Computed values

clean Si(100)-p(2×2) surface with asymmetric dimers, surface Si atom (bonded to 3 Si, and to Ge of the adsorbate; 0.4 Å below the adsorbate-free surface's top heavy atom) beside reacted GeCl4 (split into Cl2Ge (on Si) and 2 × Cl (on Si)), at a coverage of 0.85/nm² / PBEsol ΔSCF on r2SCAN+rVV10 geometries (remark: its lab check passed, but had no case like this; other products may be lower) / Si 2p3/2 binding energy (referenced to the vacuum level of the adsorbate-free surface, calibrated to one measured line) 104.30 eV / Si 2p3/2 core-level shift with respect to the substrate line -0.04 eV
α-cristobalite SiO2(101) with 4.9 single silanols per nm², Si atom (in C3H8ClOSi; bonded to O, C and Cl, and to O of the surface) of the adsorbed product of the step O-Si(nPr)Cl2* + H2O → O-Si(nPr)Cl(OH)* + HCl (earlier: Si(nPr)Cl3 binds at O-H and loses Cl as HCl), coverage 0.61 per nm² / PBEsol ΔSCF on r2SCAN+rVV10 geometries (remark: its lab check passed, but had no case like this; the product may have lower forms) / Si 2p3/2 binding energy (referenced to the vacuum level of the adsorbate-free surface, calibrated to one measured line) 107.82 eV / Si 2p3/2 core-level shift with respect to the substrate line -0.58 eV